First-principles data

Crystal, Symmetry, Case, Functional, Remark, Result
TiN(111) with a complete O monolayer at the would-be N positions and 1/3 ML of H bound to O, -, "F atom (bonded to B; accepting an H bond from O; one of 3 alike) of intact adsorbed BF3, coverage 1.08 per nm²", RPBE ΔSCF on r²SCAN+rVV10 geometries, not checked against measurements; an idealized termination, "core-level F 1s binding-energy shift (relative to F bonded to B in gaseous BF3, after adding the adsorbate-free surface's work function) -5.18 eV"
distorted form of the adsorbate-free c-TaN(100) surface, -, "F atom (in C4F6; bonded to C, and to Ta of the surface; one of 2 alike) of reacted octafluorocyclobutane (split into C4F6 (on Ta) and 2 × F (on Ta)), coverage 0.65 per nm²", PBEsol ΔSCF on r²SCAN+rVV10 geometries, "not checked against measurements; the thin slab distorts; the surface is metastable, as it has a lower form; the slab is probably too thin, so it may be 0.4 eV off; other products may be lower", "core-level F 1s binding-energy shift (relative to F bonded to C in gaseous C4F8, after adding the adsorbate-free surface's work function) -2.97 eV"
"clean NiSi(010) (Pnma setting, b the shortest axis)", -, "F atom (bonded to Si of the surface) of reacted HF (split into F (on Si) and H (on Si)), coverage 0.89 per nm²", r²SCAN ΔSCF on r²SCAN+rVV10 geometries, "not checked against measurements; the thin slab distorts; the surface is metastable, as it has a lower form; other products may be lower", "core-level F 1s binding-energy shift (relative to F bonded to H in gaseous HF, after adding the adsorbate-free surface's work function) -4.53 eV; initial-state part of the F 1s shift (relative to F bonded to H in gaseous HF, after adding the adsorbate-free surface's work function) 0.01 eV; final-state (screening) part of the F 1s shift (relative to F bonded to H in gaseous HF, after adding the adsorbate-free surface's work function) -4.54 eV"
bare Ru(0001), -, "F atom (in C2H6FSi; bonded to Si, and to Ru of the surface) of reacted SiMe3F (split into C2H6FSi (on Ru) and CH3 (on Ru)), coverage 0.99 per nm²", PBEsol ΔSCF on r²SCAN+rVV10 geometries, not checked against measurements; other products may be lower, "core-level F 1s binding-energy shift (relative to F bonded to Si in gaseous SiMe3F, after adding the adsorbate-free surface's work function) -1.53 eV"
hydroxyl-terminated α-Al2O3(0001) at a bridging OH coverage of 15.3 nm⁻², -, "F atom (in F5Mo; bonded to Mo; accepting an H bond from O; one of 4 alike) of the adsorbed product of the step O-H* + MoF6 → O-MoF5* + HF, coverage 0.73 per nm²", r²SCAN ΔSCF on r²SCAN+rVV10 geometries, "not checked against measurements; the product may have lower forms; less sure, as electrons probably drifted into a level that the hole pulls down", core-level F 1s binding-energy shift (relative to F bonded to Mo in gaseous MoF6) -3.27 eV; final-state (screening) part of the F 1s shift (relative to F bonded to Mo in gaseous MoF6) -1.02 eV
pristine W(110), -, "F atom (in F5Mo; bonded to Mo, and to W of the surface; one of 4 alike) of the adsorbed product of the step MoF6 → MoF5* + F*, coverage 0.88 per nm²", PBEsol ΔSCF on r²SCAN+rVV10 geometries, not checked against measurements; the product may have lower forms, "core-level F 1s binding-energy shift (relative to F bonded to Mo in gaseous MoF6, after adding the adsorbate-free surface's work function) -3.94 eV"
alpha-germanium, -, "B–F complex (B_{Ge}–F_{i}), at the measured lattice, charge 0, atom: F with 1 B at 1.50 Å and 1 Ge at 1.97 Å, part of the defect", PBEsol ΔSCF on r²SCAN geometries, "such values missed their lab check, which had only other elements; one k-point can split like atoms by about 0.3 eV", core-level F 1s binding-energy shift (relative to interstitial F at charge -1) 3.96 eV
"Si(100)-2×1 surface saturated with H–Si–Si–OH dimers, all oriented the same way within a row", -, "F atom (bonded to Hf; one of 4 alike) of intact adsorbed HfF4, coverage 0.85 per nm²", r²SCAN ΔSCF on r²SCAN+rVV10 geometries, not checked against measurements, core-level F 1s binding-energy shift (relative to F bonded to Hf in gaseous HfF4) -3.19 eV; initial-state part of the F 1s shift (relative to F bonded to Hf in gaseous HfF4) -1.76 eV; final-state (screening) part of the F 1s shift (relative to F bonded to Hf in gaseous HfF4) -1.43 eV
(101) surface of α-cristobalite SiO2 bearing 2.4 trimethylsiloxy and 2.4 OH groups per square nanometer, -, "F atom (bonded to Si of the surface) of reacted F2 (split into F (on Si) and CH3F (with CH3 from the slab, with no bond to the surface)), coverage 0.61 per nm²", r²SCAN ΔSCF on r²SCAN+rVV10 geometries, not checked against measurements; one of several forms of this termination; other products may be lower, core-level F 1s binding-energy shift (relative to F bonded to F in gaseous F2) -5.49 eV; initial-state part of the F 1s shift (relative to F bonded to F in gaseous F2) -3.75 eV; final-state (screening) part of the F 1s shift (relative to F bonded to F in gaseous F2) -1.74 eV
bare (10-10) face of AlN, -, "F atom (bonded to Si, and to Al of the surface; one of 2 alike) of intact adsorbed SiF4, coverage 1.08 per nm²", HSE06 ΔSCF on r²SCAN+rVV10 geometries, "not checked against measurements; at best metastable, as a reacted form is lower; less sure, as electrons probably drifted into a level that the hole pulls down", core-level F 1s binding-energy shift (relative to F bonded to Si in gaseous SiF4) -0.04 eV
amorphous HfO2 bearing 6.7 OH groups per square nanometer, -, "F atom (bonded to W) of intact adsorbed WF6, coverage 0.84 per nm²", r²SCAN ΔSCF on r²SCAN+rVV10 geometries, "not checked against measurements; one small patch, and a learned potential made the glass; partly dissociated, with a bond stretched by over 18%; a bond of the surface opens", core-level F 1s binding-energy shift (relative to F bonded to W in gaseous WF6) -4.25 eV; initial-state part of the F 1s shift (relative to F bonded to W in gaseous WF6) -3.02 eV; final-state (screening) part of the F 1s shift (relative to F bonded to W in gaseous WF6) -1.23 eV
"CoSi2(111) without adsorbates, its outer trilayer consisting of one Co plane between two Si planes", -, "F atom (in C4F5; bonded to C; one of 5 alike) of reacted hexafluorobutadiene (split into C4F5 (on Co and Si) and F (on Si)), coverage 0.91 per nm²", RPBE ΔSCF on r²SCAN+rVV10 geometries, not checked against measurements; other products may be lower, "core-level F 1s binding-energy shift (relative to F bonded to C in gaseous C4F6, 1.31 Å from its heavy neighbour, after adding the adsorbate-free surface's work function) -4.20 eV"
baddeleyite (zirconium(IV) oxide), -, "F–F complex (F_{O}–F_{i}), charge 0, on the O site with 3 Zr at 2.05 to 2.16 Å, atom: F with 1 F at 2.24 Å, 3 Zr at 2.27 to 2.44 Å and 7 O at 2.39 to 2.87 Å, part of the defect", HSE06 ΔSCF on r²SCAN geometries, "such values missed their lab check, which had only other elements", core-level F 1s binding-energy shift (relative to F on O's site at charge +1) -1.68 eV
pristine (001) facet of C54-type TiSi2, -, "F atom (bonded to Ti of the surface; one of 3 alike) of reacted SF6 (split into F3S (on Si) and 3 × F (on Ti)), coverage 0.64 per nm²", RPBE ΔSCF on r²SCAN+rVV10 geometries, "not checked against measurements; the thin slab distorts; the surface is metastable, as it has a lower form; other products may be lower", "core-level F 1s binding-energy shift (relative to F bonded to S in gaseous SF6, after adding the adsorbate-free surface's work function) -7.17 eV"
bixbyite diindium trioxide, Ia-3, "F–Ga complex (F_{O}–Ga_{In}), charge +1, on the In site with 6 O at 2.13 to 2.23 Å, atom: F with 3 In at 2.18 to 2.28 Å, 1 Ga at 2.66 Å and 4 O at 2.71 to 2.80 Å, part of the defect", r²SCAN ΔSCF, "such values missed their lab check, which had only other elements", core-level F 1s binding-energy shift (relative to F on O's site at charge +1) -0.23 eV; initial-state part of the F 1s shift (relative to F on O's site at charge +1) -0.30 eV; final-state (screening) part of the F 1s shift (relative to F on O's site at charge +1) 0.07 eV
pristine Rh(111), -, "F atom (bonded to 2 Rh of the surface) of reacted NF3 (split into N (on Rh) and 3 × F (on Rh)), coverage 1.01 per nm²", PBEsol ΔSCF on r²SCAN+rVV10 geometries, not checked against measurements; other products may be lower, "core-level F 1s binding-energy shift (relative to F bonded to N in gaseous NF3, after adding the adsorbate-free surface's work function) -6.89 eV"
"β-Si3N4(0001) (6.0 NH2/nm², 6.0 NH/nm²)", -, "F atom (bonded to Cl; accepting an H bond from N; one of 3 alike) of intact adsorbed ClF3, coverage 0.67 per nm²", r²SCAN ΔSCF on r²SCAN+rVV10 geometries, "not checked against measurements; at best metastable, as a reacted form is lower; less sure, as electrons probably drifted into a level that the hole pulls down", "core-level F 1s binding-energy shift (relative to F bonded to Cl in gaseous ClF3, 1.61 Å from its heavy neighbour) -6.76 eV; final-state (screening) part of the F 1s shift (relative to F bonded to Cl in gaseous ClF3, 1.61 Å from its heavy neighbour) -2.14 eV"
bare (100) face of MgO, -, "F atom (bonded to C, and to Mg of the surface; one of 2 alike) of intact adsorbed CF2, coverage 0.71 per nm²", PBEsol ΔSCF on r²SCAN+rVV10 geometries, "not checked against measurements; at best metastable, as a reacted form is lower", core-level F 1s binding-energy shift (relative to F bonded to C in gaseous CF2) -4.89 eV
clean a-InGaZnO4 slab, -, "F atom (in ClF2; bonded to Cl, and to In of the surface) of reacted ClF3 (split into ClF2 (on In and O) and F (on Zn)), coverage 0.86 per nm²", HSE06 ΔSCF on r²SCAN+rVV10 geometries, "not checked against measurements; one small patch, and a learned potential made the glass; other products may be lower; less sure, as electrons probably drifted into a level that the hole pulls down", "core-level F 1s binding-energy shift (relative to F bonded to Cl in gaseous ClF3, the mean over its unlike such atoms) -2.20 eV"
0.25 ML O(fcc)/Ir(111)-(2×2), -, "F atom (in a molecule with no bond to the surface; bonded to Cl; F-Cl 1.66 Å) of intact adsorbed ClF3, coverage 0.98 per nm²", RPBE ΔSCF on r²SCAN+rVV10 geometries, "not checked against measurements; partly dissociated, with a bond stretched by over 18%; at best metastable, as a reacted form is lower; a charge-transfer final state, so the main line may lie higher", "core-level F 1s binding-energy shift (relative to F bonded to Cl in gaseous ClF3, 1.71 Å from its heavy neighbour, after adding the adsorbate-free surface's work function) -2.94 eV"
4H-SiC, P63mc, "interstitial F next to interstitial F, 4H polytype, charge 0, atom: F with 3 Si at 1.84 to 2.06 Å, 1 F at 2.13 Å and 5 C at 2.31 to 2.34 Å, part of the defect", PBEsol ΔSCF on r²SCAN geometries, "such values missed their lab check, which had only other elements", core-level F 1s binding-energy shift (relative to F on C's site at charge +1) -1.93 eV
pristine Mo(110), -, "F atom (bonded to C, and to Mo of the surface; F-C 1.45 Å, F-surface Mo 2.34 Å; one of 2 alike) of intact adsorbed hexafluorobutadiene, coverage 0.89 per nm²", PBEsol ΔSCF on r²SCAN+rVV10 geometries, "not checked against measurements; at best metastable, as a reacted form is lower", "core-level F 1s binding-energy shift (relative to F bonded to C in gaseous C4F6, 1.31 Å from its heavy neighbour, after adding the adsorbate-free surface's work function) -4.15 eV"
bare (110) face of RuAl, -, "F atom (bonded to C; one of 6 alike) of intact adsorbed hexafluoroacetylacetone (enol), coverage 1.00 per nm²", r²SCAN ΔSCF on r²SCAN+rVV10 geometries, not checked against measurements, "core-level F 1s binding-energy shift (relative to F bonded to C in gaseous Hhfac, 1.32 Å from its heavy neighbour, after adding the adsorbate-free surface's work function) -2.20 eV; initial-state part of the F 1s shift (relative to F bonded to C in gaseous Hhfac, 1.32 Å from its heavy neighbour, after adding the adsorbate-free surface's work function) -0.26 eV; final-state (screening) part of the F 1s shift (relative to F bonded to C in gaseous Hhfac, 1.32 Å from its heavy neighbour, after adding the adsorbate-free surface's work function) -1.94 eV"
clean β-Ga2O3(010) slab, -, "F atom (in C5HF6O2; bonded to C; F-C 1.33 Å; one of 3 alike) of reacted hexafluoroacetylacetone (enol) (split into C5HF6O2 (on Ga and O) and H (on O)), coverage 0.73 per nm²", HSE06 ΔSCF on r²SCAN+rVV10 geometries, "not checked against measurements; the surface is metastable, as it has a lower form; other products may be lower", "core-level F 1s binding-energy shift (relative to F bonded to C in gaseous Hhfac, 1.34 Å from its heavy neighbour) -0.35 eV"